Computed values

Q: What does r2SCAN meta-GGA give for ordered Mg$_4$SnSe$_{2.5}$S$_{0.5}$Te$_2$ (Pm) (remark: doubtful)?
A: The CBM effective mass is 0.27 m0.

Q: What does r2SCAN meta-GGA give for a neutral Mg vacancy (4-fold site) in Mg5Ga4Al4 (P-1) (26-atom cell, from the pure elements)?
A: The energy of formation is 1.26 eV.

Q: What does r²SCAN+SOC give for neutral $\mathrm{Al_{i}}$ in AlZn$_4$Ca$_2$Ge$_3$ (P$\bar{4}$m2) (40-atom cell)?
A: The average DOS within approximately ±0.4 eV of the Fermi level is 0.197 states/eV per atom.

Task: estimate the GGA-PBEsol result for Mg$_2$Si (Fm$\bar{3}$m).
Answer: median optical transition energy 2.722 eV

Q: What does r2SCAN meta-GGA give for $\mathrm{Bi_{Se}}$ in rocksalt CdSe (1 in 16)?
A: The substitution energy is 2.60 eV.

Q: What does GGA-PBEsol give for CoAlMn$_2$C$_4$ (C2)?
A: The V/N is 10.2 Å³ per atom.

Q: What does PET-OMat-S (machine-learned potential) give for GaCo$_{12}$Nb$_8$SiGe$_2$ (P3m1)?
A: The V/N is 13.2 Å³ per atom.

Q: What does HISS+SOC give for a (11$\bar{2}$0)-oriented film of MgCN$_2$ (about 8 Å thick, with Zn for the outermost Mg)?
A: The E$_{vac}$ − E$_{CBM}$ is 1.78 eV.